First-principles data

- SiO2 (amorphous, densified), one Ar atom: transition-state theory on r²SCAN+rVV10 (remark: not checked against measurements; the glass is a bond-switching model; uncertain by an order of magnitude or more; a real film may be far more permeable) dilute-gas permeability at 25 °C (log10 of the value in mol/(m s Pa), median of 5 cells) -51.9, dilute-gas permeability at 200 °C (log10 of the value in mol/(m s Pa), median of 5 cells) -38.0, dilute-gas permeability at 400 °C (log10 of the value in mol/(m s Pa), median of 5 cells) -31.0, dilute-gas permeability at 900 °C (log10 of the value in mol/(m s Pa), median of 5 cells) -23.8